We ran PBEsol+D3(BJ) on CaAgAuGeS2Se2 (C2) (remark: doubtful: it includes the strain energy of another functional's geometry) and found that its energy of mixing from CaAu2GeS2Se2 and CaAg2GeS2Se2 in the C2 structure is 7.486 meV/atom.

When Ca2Ag3AuGe2S4Se4 (P2, No. 3) is calculated with TM (remark: doubtful: it includes the strain energy of another functional's geometry), the energy of mixing from CaAu2GeS2Se2 and CaAg2GeS2Se2 in the C2 structure is 8.512 meV/atom.